La/Nb co-doped tetragonal HfO$_{2}$ (P42/nmc) with 6.25% La and 6.25% Nb on the cation sites, clamped to the polar phase's (001) plane at 0% biaxial strain, in its own lowest orientation, one quasi-random Hf28La2Nb2O64 cell; r2SCAN+rVV10 (remark: the tetragonal cell is distorted, and is tetragonal only on average); half the trace of the in-plane stress tensor (tensile positive): -0.3 GPa